- trigonal SrCoSeO6 (space group P312, No. 149), neutral H_i, 27-site supercell: r2SCAN largest shift of a host atom 0.256 Å
- hexagonal LaNi2Ga(10-10) surface (space group P6_3/mmc, No. 194), thickness t = 14.4 Å: PBEsol density of states within about 0.2 eV of the Fermi level 0.717 states/eV per atom